| formula | symmetry | case | theory | remark | E_f [eV] |
|---|---|---|---|---|---|
| MgLa2Zn3In4 | P-4m2 | neutral In-on-Zn antisite (4-fold site), 30-atom cell, from the pure elements | r²SCAN+D3(BJ)-ATM | - | -0.34 |
| tetragonal MgSc6SnN8 | P-42m | neutral N vacancy (V_N) (next to 3 Sc and 1 Sn), 32-atom cell, chemical potentials of the pure elements | MACE-MPA-0 (machine-learned potential) | - | 2.22 |
| tetragonal ScRhCoSi2 | I-4m2 | neutral Rh on the Co site (Rh_Co), 25-atom cell, chemical potentials of the pure elements | optB88-vdW | doubtful: it includes the strain energy of another functional's geometry | -0.46 |
| orthorhombic Ba2PdSn3 | Fmmm | neutral Pd vacancy (V_Pd), 24-atom cell, chemical potentials of the pure elements | PBEsol | - | 1.25 |
| monoclinic Ga3Al5N7As | Cm | neutral interstitial Li atom (Li_i), 32-atom cell, chemical potentials of the pure elements | MACE-MPA-0 (machine-learned potential) | - | 0.87 |
| In2Al4PSb5 | P1 | neutral In-on-Al antisite (site 4 of 4), 24-atom cell, from the pure elements | PBEsol | - | 0.27 |
| monoclinic Ga8Te4SeS3 | Pm | neutral Ga self-interstitial (Ga_i), 32-atom cell, chemical potentials of the pure elements | r²SCAN+D4+SOC | doubtful: it includes the strain energy of another functional's geometry | 1.68 |
| orthorhombic Ga4Al3P4As3 | Imm2 | neutral As on the Al site (As_Al) (site 1 of 3), 28-atom cell, chemical potentials of the pure elements | PET-MAD-S 1.6 (machine-learned potential) | - | 2.97 |
| monoclinic Ga3AlN2As2 | Pm | neutral As on the N site (As_N) (next to 1 Al and 3 Ga), 32-atom cell, chemical potentials of the pure elements | PBEsol | - | -0.17 |
| MgPtPd4 | Cmmm | neutral B interstitial, 36-atom cell, from the pure elements | PBEsol | - | -1.03 |
| tetragonal Sr2Pt4AlSi3 | P-4m2 | neutral Al on the Sr site (Al_Sr), 30-atom cell, chemical potentials of the pure elements | rev-vdW-DF2 | doubtful: it includes the strain energy of another functional's geometry | 3.02 |
| LiTi3O6 | R3 | neutral Ti-on-Li antisite, 40-atom cell, from the pure elements | MACE-MPA-0 (machine-learned potential) | - | 0.02 |
| cubic perovskite RbMnCl3 | - | neutral Mn vacancy (V_Mn), 40-atom cell, chemical potentials of the pure elements | PET-OMat-S (machine-learned potential) | - | 1.16 |
| monoclinic BaSr2Zn | C2/m | neutral Ba vacancy (V_Ba), 32-atom cell, chemical potentials of the pure elements | HSE06 | doubtful: it includes the strain energy of another functional's geometry | 1.59 |
| orthorhombic TaMoSe3Te | Pmm2 | neutral Te vacancy (V_Te), 24-atom cell, chemical potentials of the pure elements | r²SCAN | doubtful: it includes the strain energy of another functional's geometry | 2.04 |
| monoclinic Rb2ThCl2I4 | C2/m | neutral I on the Cl site (I_Cl), 36-atom cell, chemical potentials of the pure elements | r²SCAN+rVV10 | doubtful: it includes the strain energy of another functional's geometry | 0.99 |